SrPdZn2 in R3m
functional: r2SCAN meta-GGA
mean Bader basin volume (Sr): 21.9 Å³
mean Bader basin volume (Pd): 27.0 Å³
mean Bader basin volume (Zn): 20.7 Å³

tetragonal LaPdAsO in P4/nmm, No. 129
functional: r2SCAN meta-GGA
mean Bader basin volume (La): 19.8 Å³
mean Bader basin volume (Pd): 18.7 Å³
mean Bader basin volume (As): 22.6 Å³
mean Bader basin volume (O): 13.7 Å³

triclinic Y4FeGa in P-1, No. 2
functional: r2SCAN meta-GGA
mean Bader basin volume (Y): 22.1 Å³
mean Bader basin volume (Fe): 29.5 Å³
mean Bader basin volume (Ga): 39.9 Å³

orthorhombic C12H12GdNaO12 in C2221, No. 20
functional: r2SCAN+rVV10
mean Bader basin volume (Na): 8.7 Å³
mean Bader basin volume (Gd): 13.8 Å³
mean Bader basin volume (H): 4.0 Å³
mean Bader basin volume (C): 8.4 Å³
mean Bader basin volume (O): 16.7 Å³

monoclinic Tl3Cr2PaS6 in C2/m, No. 12
functional: r2SCAN meta-GGA
mean Bader basin volume (Tl): 31.3 Å³
mean Bader basin volume (Cr): 9.9 Å³
mean Bader basin volume (Pa): 18.4 Å³
mean Bader basin volume (S): 25.0 Å³

monoclinic Ca2Ni2Ge2N in C2/m, No. 12
functional: r2SCAN meta-GGA
mean Bader basin volume (Ca): 13.1 Å³
mean Bader basin volume (Ni): 14.6 Å³
mean Bader basin volume (Ge): 22.7 Å³
mean Bader basin volume (N): 13.9 Å³

hexagonal Cs5NaAs2 in P63/mmc, No. 194
functional: r2SCAN+rVV10
mean Bader basin volume (Cs): 45.0 Å³
mean Bader basin volume (Na): 13.9 Å³
mean Bader basin volume (As): 61.5 Å³

NbV7Mo4 in P-1
functional: r2SCAN meta-GGA
mean Bader basin volume (Nb): 16.3 Å³
mean Bader basin volume (V): 12.2 Å³
mean Bader basin volume (Mo): 17.9 Å³

rhombohedral Sr3ZnRhO6 in R-3c, No. 167
functional: r2SCAN meta-GGA
mean Bader basin volume (Sr): 15.9 Å³
mean Bader basin volume (Zn): 10.6 Å³
mean Bader basin volume (Rh): 10.4 Å³
mean Bader basin volume (O): 13.2 Å³

hexagonal SrIr3B2 in P6/mmm, No. 191
functional: r2SCAN meta-GGA
mean Bader basin volume (Sr): 15.0 Å³
mean Bader basin volume (Ir): 17.8 Å³
mean Bader basin volume (B): 6.9 Å³

cubic YPt7 in Fm-3m, No. 225
functional: r2SCAN meta-GGA
mean Bader basin volume (Y): 11.7 Å³
mean Bader basin volume (Pt): 16.9 Å³

orthorhombic Cs2Se2S in Cmc21, No. 36
functional: r2SCAN+rVV10
mean Bader basin volume (Cs): 38.9 Å³
mean Bader basin volume (Se): 37.9 Å³
mean Bader basin volume (S): 29.1 Å³

monoclinic C14H14BrNO5 in P21, No. 4
functional: r2SCAN+rVV10
mean Bader basin volume (C): 8.8 Å³
mean Bader basin volume (H): 6.2 Å³
mean Bader basin volume (O): 17.3 Å³
mean Bader basin volume (N): 6.6 Å³
mean Bader basin volume (Br): 35.5 Å³

monoclinic ZrPtSi3 in P2/m, No. 10
functional: r2SCAN meta-GGA
mean Bader basin volume (Zr): 14.7 Å³
mean Bader basin volume (Pt): 25.1 Å³
mean Bader basin volume (Si): 14.5 Å³

orthorhombic Cs3TaSe4 in Pnma, No. 62
functional: r2SCAN+rVV10
mean Bader basin volume (Cs): 39.5 Å³
mean Bader basin volume (Ta): 16.1 Å³
mean Bader basin volume (Se): 43.5 Å³

MgNi3As2 in C2/m
functional: r2SCAN meta-GGA
mean Bader basin volume (Mg): 5.8 Å³
mean Bader basin volume (Ni): 12.7 Å³
mean Bader basin volume (As): 19.2 Å³